Calculated properties

[optB88-vdW//rev-vdW-DF2] reaction CuI* + H* → Cu* + HI* on Al/Cu-terminated θ-CuAl2(101) (remark: the same calculation in rev-vdW-DF2 missed its lab check; only an estimate, as no saddle converged): ΔE‡ from the separately adsorbed reactants = 1.67 eV
[RPBE//rev-vdW-DF2] reaction Cu(P(CH3)3)(Cp)* + H* → Cu(P(CH3)3)* + CpH* on Cu(111) (remark: only an estimate, as no saddle converged): ΔE‡ from the separately adsorbed reactants = 0.68 eV
[RPBE//rev-vdW-DF2] surface reaction MoCl₄(ads) + H(ads) → MoCl₃(ads) + HCl(ads) on Mo(321) bearing 10.8 preadsorbed H per nm², in-plane cell area 1.11 nm² (remark: an adsorbed state may be short-lived; it may split as it lands; the layer rearranges into a higher form than its reference, and a lower one may exist; only an estimate, as no saddle converged): ΔE‡ from the separately adsorbed reactants = 1.75 eV
[optB88-vdW//rev-vdW-DF2] reaction Rh(MeCp)(chd)* + O* → Rh(chd)* + cyclo[C(CH3)(O)CHCHCHCH]* on Rh(100), chd: 1,3-cyclohexadiene (remark: the same calculation in rev-vdW-DF2 missed its lab check; an adsorbed state has a lower form, perhaps behind a barrier; the path may rise further; only an estimate, as no saddle converged): ΔE‡ from the separately adsorbed reactants = 0.37 eV
[r2SCAN+rVV10//rev-vdW-DF2] reaction Co(Me-amd)2* + H* → Co(Me-amd)* + HMe-amd* on Si-terminated CoSi2(111) precovered with 8.1 H per nm², 1.49 nm² cell, HMe-amd: N,N'-dimethylacetamidine, Me-amd: N,N'-dimethylacetamidinate (remark: the same calculation in rev-vdW-DF2 missed its lab check on clean surfaces' barriers; it may split as it lands; the layer has a lower arrangement that the search missed): ΔE‡ from the separately adsorbed reactants = 1.03 eV
[r2SCAN+rVV10//rev-vdW-DF2] the reaction Hf(NH2)Br* + H* → Hf(NH2)* + HBr* on Hf/N-terminated HfN(100) (remark: the same calculation in rev-vdW-DF2 missed its lab check; freeing the products takes more than this barrier; the path's real top is probably higher; probably too high; only an estimate, as no saddle converged; a reactant or product has no intact minimum): ΔE‡ from the separately adsorbed reactants = 3.75 eV
[RPBE//rev-vdW-DF2] the reaction Ru(cymene)(chd)* + O* → Ru(cyclo[CH2CHCHCHCHCH])(cymene)* + OH* on Ru(0001) precovered with 7.5 O per nm², 1.59 nm² cell, chd: 1,3-cyclohexadiene, cymene: p-cymene (remark: includes a transfer of charge that depends on the cell, and is probably overstated): ΔE‡ from the separately adsorbed reactants = 1.12 eV